A Zn atom (bonded to 4 O; 2.46 Å from the defect) at interstitial H (charge -1; as a hydroxyl; nearest metals Zn at 2.4 Å, Zn at 2.5 Å, Zn at 2.7 Å, In at 3.2 Å and Ga at 3.3 Å) in low-density amorphous InGaZnO4 (5.53 g/cm³) was studied in r²SCAN (remark: such values missed their lab check; a learned potential made the glass; it may ionize in a larger cell; metals trap two of the electrons, and in HSE06 such forms are almost never as stable as charge +1; includes a lasting rearrangement of the glass), where its zinc-67 quadrupolar coupling C_Q equals 38.1 MHz and its EFG tensor asymmetry equals 0.78.